When a free-standing rutile (P42/mnm) TiO2(110) slab with 4 cation layers (2×1 cell, with 1 × (3 O replaced by 2 N) on each face per 38 Å² cell) is calculated with r2SCAN on r2SCAN+rVV10 geometries (remark: not checked against measurements; these methods wrongly put other TiO2 phases below rutile), the excess energy over bulk rutile (P42/mnm) and free NH3 and H2O at 0 K is 789.7 meV per cation.